DFT results

NaCu2 in Fd-3m by DFT (PBEsol) -> wavenumber of the lowest-lying optical phonon at the Brillouin zone centre (negative if imaginary) 122.0 cm-1